MnFe₂CoNi₈ in Pmm2, #25, +0.8% biaxial strain in the (010) plane by DFT (PBEsol) → N(E) within ~0.4 eV of EF 0.856 states/eV per atom, DOS spin polarization near EF -38.90 %, maximum local spin moment 3.177 Bohr magnetons